First-principles data

* tetragonal MgSc2Sn2 (P4/mbm, #127): MGGAC DOS near E_F (about ±0.4 eV) 0.402 states/eV per atom
* monoclinic Ca3Ir2B (C2/c, #15), neutral B vacancy defect, 24-atom cell: LDA DOS near E_F (about ±0.4 eV) 0.436 states/eV per atom
* monoclinic Y3Ag2Si4 (C2/m, #12), Ge on the Si site (next to 2 Ag and 1 Si), 1 in 12: LDA DOS near E_F (about ±0.4 eV) 0.382 states/eV per atom
* D022 TiAl3 (I4/mmm): r2SCAN DOS near E_F (about ±0.4 eV) 0.427 states/eV per atom